Calculated properties

r2SCAN ΔSCF on r2SCAN+rVV10 geometries predicts that a surface Hf atom (bonded to 6 O, and to Cl of the adsorbate; 1.3 Å below the adsorbate-free surface's top heavy atom; one of 2 alike) beside intact adsorbed BCl3 on clean (-111)-oriented monoclinic HfO2 surface (areal coverage of 0.76 per square nanometer) (remark: its lab check passed, but had no case like this; less sure for a transition metal in a compound) has an EB(Hf 4f7/2) − EB(substrate Hf 4f7/2) of 0.13 eV, an initial-state contribution to the Hf 4f7/2 core-level shift relative to the substrate peak of 0.10 eV and a final-state contribution to the Hf 4f7/2 core-level shift relative to the substrate peak of 0.03 eV.

r2SCAN-D4/SMD//B3LYP-D4 predicts that the aqueous reaction of water with the SiCN model cluster Si(OH)3-N(CH3)2 that breaks the Si–N bond (in neat water with 3 additional explicit waters, associative route) (remark: this method missed its lab check; the change with temperature is unreliable; ωB97M-V's Si-N barriers are far below those from measured etch rates) has a log10 of the Eyring rate constant per bond (s⁻¹) in pure water at 80 °C of 5.8 and a log10 of the Eyring rate constant per bond (s⁻¹) in pure water at 160 °C of 5.7.

HSE06 on r2SCAN+rVV10 geometries gives 25 cation% Y-doped layered hexagonal AlN (buckling suppressed, dopants filling complete columns parallel to c) (σ = 0, Al36Y12N48 supercell) (remark: not checked against measurements) a relative energy with respect to the wurtzite phase of 298.3 meV per formula unit.

r2SCAN+rVV10 gives polar orthorhombic Hf0.5Zr0.5O2 (S.G. 29, Pca21), 1.56% O site vacancies, uncompensated (film orientation (001), +2% biaxial strain, Hf16Zr16O63 simulation cell, one quasi-random structure) an effective coordination number around Hf of 6.6, a mean bond length at Hf sites of 2.144 angstrom, an effective coordination number around Zr of 6.4, a mean bond length at Zr sites of 2.156 angstrom, an effective coordination number around O of 3.4 and a mean bond length at O sites of 2.150 angstrom.

HSE06 on r2SCAN+rVV10 geometries gives O-deficient, Be-doped monoclinic Hf0.5Zr0.5O2 (P21/c), 3.12% of cation sites holding Be and 1.56% of O sites empty for charge neutrality (in-plane lattice fixed to the polar phase's (001) plane at 0% biaxial strain, most stable orientation of this phase, one Zr16Hf15BeO63 special quasirandom structure) (remark: not checked against measurements) a calculated band gap Eg (counting any defect levels) of 5.2 eV.

rev-vdW-DF2 predicts that the reaction NiCp(NO)* → Ni(Cp)* + NO* on Ni(111) (remark: this method missed its lab check) has an ETS − EIS, with the adsorbed reactant as initial state of 0.44 eV and an Ea,app (from the gas-phase reactant) of -1.73 eV.

HSE06 gives an O vacancy near the interface of SiO2 on the polar faces of GaN (5.8 Å into the amorphous SiO2 from interface 1, the Ga face, (0001), of GaN against SiO2, at a site bonded to 2 Si, Fermi level at the VBM of GaN, against O2 molecules) (remark: one site in one model; not checked against measurements) a formation energy (q = 0) of 5.94 eV.

r²SCAN gives Ti-substituted Pca2₁ ZrO2, 6.25% of cation sites (all stresses relaxed to zero, one SQS model Zr30Ti2O64, homogeneous (not domain-wall) switching with polar and spacer layers swapped) (remark: the same calculation in r2SCAN+rVV10 missed its lab check; another path to the same state is lower; real films switch at far lower fields) an Ec,int from the path's maximum slope, forward direction of 10.2 MV/cm and a backward-switching intrinsic Ec, from the steepest gradient of the energy–polarization path of 10.2 MV/cm.

r2SCAN+rVV10 gives the reaction [C5H7O2]* + Mo(NtBu)2(NMe2)2 → NMe2* + [C5H7O2]Mo(NtBu)2(NMe2) (Mo(NtBu)2(NMe2)2 = bis(tert-butylimido)bis(dimethylamido)molybdenum) at a full inhibitor layer of acetylacetone (enol) (bound by Hacac + NH2* → C5H7O2* + NH3; 3.4 per nm²) on a-Si3N4 with an areal density of 4.3 per nm² for NH2 and 4.3 per nm² for NH (lateral cell area: 1.16 nm²) (remark: not checked against measurements; crowded by its periodic images; from a constrained structure, not a true saddle; its edge-sharing tetrahedra may be unusually reactive; one patch of a glass that a learned potential made; the slab has a lower form) an activation barrier relative to the adsorbed state of 5.56 eV.

ωB97M-V//ωB97X-D3(BJ) predicts that gaseous AlCl2(NH3) (name: amminedichloroaluminium) has an Al 3s character of the excess-electron orbital in the fragmented anion of 54 %, a Cl 3p character of the excess-electron orbital in the fragmented anion of 23 %, an Al 3p character of the excess-electron orbital in the fragmented anion of 18 %, a contribution from outside the free atoms' occupied shells to the added electron's orbital in the fragmented anion of 5 % and an RMS radius of the excess-electron orbital in the fragmented anion of 2.0 angstrom.

PBE0-D3(BJ)//ωB97X-D3(BJ) predicts that gaseous AlH(NH3) (name: amminehydridoaluminium) (remark: not checked against measurements) has a vertical ionization energy of 6.73 eV and an adiabatic ionisation energy of 6.44 eV.

r2SCAN+rVV10//rev-vdW-DF2 gives the reaction Zn(N(CH3)2)(C2H5)* → Zn(N(CH3)2)* + C2H5* on Mo(110) (remark: the same calculation in rev-vdW-DF2 missed its lab check) an ETS − EIS, with the adsorbed reactant as initial state of 0.23 eV and an Ea,app (from the gas-phase reactant) of -2.75 eV.